| Compound | Case | Functional | D_calc [g/cm³] | Average nearest-neighbor distance ⟨d_NN⟩ [Å] | Shortest Ti–neighbor distance in the first coordination shell [Å] | d_max from Ti to its first coordination shell [Å] | (001) out-of-plane strain [%] |
|---|---|---|---|---|---|---|---|
| Cu3Au-type Ir3Ti | biaxial ε_∥ = +1%, (001) plane | r2SCAN | 17.98 | 2.723 | 2.723 | 2.750 | -0.975 |